First-principles data

When a Ga dangling bond backed by two As atoms and one O atom near the Al2O3 interface with the cation-terminated (001) face of In0.5Ga0.5As (0.5 Å into the In0.5Ga0.5As from interface 1, the upper cation-terminated (001) face of In0.5Ga0.5As against Al2O3, total charge 0, reaction: among the atoms of Ga-H + HCl, a step that breaks Cl-H and forms In-Cl, Al-O and H-H) is calculated with r²SCAN+rVV10 (remark: one path at one site in one model; the H2 is bound to the site; the start is hardly a minimum; not checked against measurements), the relative energy of the initial configuration (zero: neutral passivated defect alone + gaseous HCl) is -0.36 eV.